| Crystal | Symmetry | Case | Method | Remark | Result |
|---|---|---|---|---|---|
| Cu(111) (clean surface) | - | I atom (bonded to Zr, and to Cu of the surface; one of 2 alike) of intact adsorbed ZrI4, surface concentration Γ = 1.14 nm⁻² | RPBE ΔSCF on r²SCAN+rVV10 geometries | not checked against measurements | BE(I 3d5/2) + Φ(adsorbate-free surface) − BE(I 3d5/2, I bonded to Zr in ZrI<sub>4</sub> gas) -1.86 eV |
| Ru(0001) (clean surface) | - | F atom (bonded to C, and to Ru of the surface; F-C 1.41 Å, F-surface Ru 2.41 Å) of intact adsorbed hexafluorobutadiene, surface concentration Γ = 0.99 nm⁻² | r²SCAN ΔSCF on r²SCAN+rVV10 geometries | its lab check passed, but had no case like this | F 1s XPS peak position on a Fermi-referenced binding-energy scale calibrated with one measured line 685.78 eV |
| (100) twin boundary in monoclinic HfO<sub>2</sub> | - | - | HSE06 hybrid DFT | from thin grains and few k-points, so it can be tenths of an eV off | calculated gap energy E<sub>g</sub> 5.67 eV; highest occupied state energy referenced to the bulk valence-band maximum 0.01 eV; lowest unoccupied level relative to the bulk conduction band minimum 0.00 eV |
| reaction [MoO<sub>2</sub>F<sub>4</sub>]²⁻ + HF ⇌ [MoOF<sub>5</sub>(OH)]²⁻ in aqueous solution | - | - | ωB97M-V/SMD//B3LYP-D4 with no outer waters | not checked against measurements, and ωB97M-V/SMD's mean absolute error on binding constants is 8.1 log units | log K at 25 °C -12.1; standard Gibbs free energy of reaction at 25 °C 69.0 kJ/mol |
| single Fe atom on freestanding monolayer 1H-MoTe<sub>2</sub> with an O_Te substitutional defect in the upper face | - | - | rev-vdW-DF2 on r²SCAN+rVV10 geometries | not checked against measurements; a trap on the path costs more to leave; from below, a trap on the path costs more to leave; assumes that the spin changes freely | penetration barrier from above, relative to the landing site 0.18 eV |
| Y/Nb co-doped tetragonal ZrO<sub>2</sub> (P42/nmc) with 6.25% Y and 6.25% Nb on the cation sites | - | fully relaxed, single Zr<sub>28</sub>Y<sub>2</sub>Nb<sub>2</sub>O<sub>64</sub> SQS | r²SCAN+rVV10 | this method missed its lab check | ΔE relative to the polar Pca2_1 phase 10.3 meV per formula unit |
| a free-standing (110) film of 8 cation layers cut from polar orthorhombic (Pca21) ZrO2 | - | polar axis c, at +1.5% biaxial strain, bare | r²SCAN on r²SCAN+rVV10 geometries | not checked against measurements | surface energy (mean of both faces, relative to the equally strained crystal) 1.58 J/m^2; energy with respect to strain-free monoclinic bulk (P21/c) 535.2 meV per cation; total energy of the uncleaved crystal at matching strain relative to that of undeformed monoclinic bulk (space group P21/c) 62.4 meV per cation; abs(E<sub>vac</sub>(top face) − E<sub>vac</sub>(bottom face)) 0.00 eV |
| gas-phase reaction Cu(dmap)2 → CuH(dmap) + CH3N(CH3)CH2C(CH3)O | - | dmap: 1-dimethylamino-2-propoxide | PBE0-D3(BJ) | not checked against measurements | heat of reaction, ΔH, at 298 K 196.6 kJ/mol; molar reaction entropy at 298 K, 1 bar 226 J/(mol K) |
| the reaction Co(C2H5)Cl* → Co(C2H4)Cl* + H* on Al/Co-terminated CoAl(110) | - | - | r²SCAN+rVV10//rev-vdW-DF2 | this method puts whole depositions too far uphill; the energy of spin polarization is rev-vdW-DF2's; the program warned about an electronic state; the slab's lower magnetic state isn't used | reaction energy relative to isolated adsorbed species, without coadsorbate interactions -1.06 eV |
| amorphous In-Ga-Zn oxide (In:Ga:Zn = 1:1:2) | - | Ga atom (bonded to 4 O; 2.60 Å from the defect) at interstitial H (charge +1; as a hydroxyl; nearest metals Ga at 2.4 Å, Ga at 2.6 Å, In at 2.8 Å, Zn at 3.1 Å and In at 3.3 Å) | LAK on r²SCAN geometries | such values missed their lab check; a learned potential made the glass | C_Q (e²qQ/h) of ⁷¹Ga -18.9 MHz |
| Si dangling bond (backed by three O) near the interface of SiO2 on Si(001) under 1.5% biaxial tension | - | 3.6 Å into the amorphous SiO2 from interface 2, total charge 0, reaction: Si• + H2 → Si-H + H | RPBE | one path at one site in one model; the same calculation in HSE06 missed its lab check | forward reaction barrier 0.55 eV; E<sub>a</sub>,rev 0.00 eV; E<sub>FS</sub> − E<sub>IS</sub> 0.55 eV |
| InGaZnO4 | P2/m | Sn on In's site next to Zn on Ga's site, Ga and Zn ordered in rows, charge +1, spin 1/2, on the In site with 6 O at a mean 2.19 Å, about Cs symmetry, nucleus: Ga with 5 O at 1.89 to 2.00 Å, 1.94 Å from the atom with the most spin | DD-PBE0 on HSE06 geometries | - | C<sub>Q</sub>(⁶⁹Ga) 23.7 MHz; Voronoi atomic spin population ρ -0.011 electrons |